Sc$_{3}$Pd$_{12}$Sn in P4/mmm, #123, neutral Pd monovacancy (site 2 of 5), supercell of 32 atoms | r2SCAN+D3(BJ)-ATM | average DOS within approximately ±0.4 eV of the Fermi level: 0.528 states/eV per atom
Zr$_{4}$TiMn$_{7}$V$_{4}$ in I4mm, #107 | PBEsol | average DOS within approximately ±0.4 eV of the Fermi level: 0.998 states/eV per atom | ΔE$_{mix}$ vs. P4/mmm ZrTi$_{2}$V and P4/mmm ZrMn$_{2}$V: 23.29 meV/atom
MgY2ScC in P4/mmm, neutral Mg-on-Sc antisite, 40-atom cell | WC | average DOS within approximately ±0.4 eV of the Fermi level: 0.915 states/eV per atom
Mn$_{3}$Fe$_{4}$ in R3m, #160, Cr substituting for Fe (site 3 of 4), 25% Cr doping | r2SCAN+rVV10 (remark: not the ground state; doubtful) | average DOS within approximately ±0.4 eV of the Fermi level: 0.934 states/eV per atom | spin polarisation in the vicinity of the Fermi level: -42.03 % | total spin moment per cell: 15.68 μB | largest local magnetic moment (spin contribution): 3.528 μB
Pt3Al in Pm-3m, Ge substituting for Al, 1 in 8 | HSE06 | average DOS within approximately ±0.4 eV of the Fermi level: 0.468 states/eV per atom
V$_{3}$Cr in C2/m, #12 | vdW-DF2 (remark: doubtful: this method may have relaxed the cell to another structure than the given one) | average DOS within approximately ±0.4 eV of the Fermi level: 1.365 states/eV per atom
ZrNbMoN$_{3}$ in P-3m1, #164 | v2-sregTM | average DOS within approximately ±0.4 eV of the Fermi level: 0.409 states/eV per atom
L21 TiCu$_{2}$Al, Re substituting for Cu, 25% Re doping | PBEsol | average DOS within approximately ±0.4 eV of the Fermi level: 0.541 states/eV per atom